Computed values

NbMoWReSe8 in Pmm2 by TM -> density of electronic states g(E) within roughly 0.4 eV on either side of the Fermi level 0.426 states/eV per atom
Hf$_3$NbN$_4$ in No. 69 by PET-OMat-S (machine-learned potential) -> isotropic aggregate V$_S$ 3.173 km/s, Debye temperature from elastic wave velocities 466.9 K